Within DFT (PBEsol), neutral antisite gallium on the aluminum sublattice (next to 1 As and 5 P) in Al6 As4 Ga1 P3 [P$\bar{1}$] (28-atom host supercell) is found to have a density of states N(E) averaged over approximately E$_{F}$ ± 0.4 eV of 0.376 states/eV per atom.

Within r2SCAN+SOC, tin substituting for palladium (4-fold site) in dipalladium silicide (Pd$_{2}$Si) [P31m] (1-in-18 replacement) is found to have a density of states N(E) averaged over approximately E$_{F}$ ± 0.4 eV of 0.236 states/eV per atom.

Within DFT (LDA), lanthanum substituting for molybdenum in A15 Mo$_{3}$Sn (dopant: La, 16.7%) is found to have a density of states N(E) averaged over approximately E$_{F}$ ± 0.4 eV of 0.786 states/eV per atom.

Tungsten substituting for titanium in L12 titanium trialuminide [Pm$\bar{3}$m] (dopant: W, 12.5%) was studied in hybrid DFT (HSE06), where its density of states N(E) averaged over approximately E$_{F}$ ± 0.4 eV equals 0.464 states/eV per atom.

Within mBEEF, Mg$_{6}$Sc$_{6}$ZrTi$_{2}$ intermetallic [Fmmm] is found to have a density of states N(E) averaged over approximately E$_{F}$ ± 0.4 eV of 0.834 states/eV per atom.

Within DFT (r2SCAN), neutral antisite germanium on the aluminum sublattice in Y$_{2}$FeAl$_{4}$Ge$_{2}$ (yttrium iron aluminum germanide) [I4/mmm] (36-atom host supercell) is found to have a density of states N(E) averaged over approximately E$_{F}$ ± 0.4 eV of 0.332 states/eV per atom.

PtAu$_{5}$Zn$_{2}$ intermetallic [R3m] (middle impurity pair) was studied in HSEsol (remark: doubtful), where its density of states N(E) averaged over approximately E$_{F}$ ± 0.4 eV equals 0.288 states/eV per atom.

P substituting for Ge (site 4 of 7) in SnGe5 [Pmm2] (1 in 20) was studied in DFT (LDA), where its density of states N(E) averaged over approximately E$_{F}$ ± 0.4 eV equals 0.171 states/eV per atom.

CaPd3Au2 [R-3m] was studied in DFT (PBEsol), where its density of states N(E) averaged over approximately E$_{F}$ ± 0.4 eV equals 0.564 states/eV per atom, its G$_{VRH}$ equals 35.18 GPa, its E$_{Hill}$ equals 96.98 GPa, its C11 equals 175.3 GPa, its C12 equals 116.8 GPa and its C13 equals 100.3 GPa.

A neutral Nb-on-Ga antisite in Nb2MoGa2 [P4/mbm] (30-atom cell) was studied in r2SCAN-L, where its density of states N(E) averaged over approximately E$_{F}$ ± 0.4 eV equals 0.521 states/eV per atom.

Within hybrid DFT (HSE06), C2 Ge5 Sn1 [Pmm2] (remark: doubtful) is found to have a density of states N(E) averaged over approximately E$_{F}$ ± 0.4 eV of 0.222 states/eV per atom.

Within HSE12, Hf$_{3}$C (hafnium carbide) [P6$_{3}$22] is found to have a density of states N(E) averaged over approximately E$_{F}$ ± 0.4 eV of 0.524 states/eV per atom.

A neutral Zr-on-In antisite (site 1 of 2) in Zr12In3Ga [P4/mmm] (32-atom cell) was studied in r2SCAN+SOC, where its density of states N(E) averaged over approximately E$_{F}$ ± 0.4 eV equals 0.951 states/eV per atom.

Within v2-sregTM, C substituting for N in MgY2AlN [P4/mmm] (1 in 8) is found to have a density of states N(E) averaged over approximately E$_{F}$ ± 0.4 eV of 0.292 states/eV per atom.

Ta$_{2}$TiC$_{3}$ (tantalum titanium carbide) [Pmmm] was studied in WC, where its density of states N(E) averaged over approximately E$_{F}$ ± 0.4 eV equals 0.314 states/eV per atom.

Within DFT (PBEsol), Co$_{5}$Al$_{3}$Ga$_{3}$ intermetallic [Imm2] is found to have a density of states N(E) averaged over approximately E$_{F}$ ± 0.4 eV of 0.499 states/eV per atom and a Co$_{5}$Ga$_{6}$–Co$_{5}$Al$_{6}$ mixing energy (Immm endmembers as reference) of -7.373 meV atom⁻¹.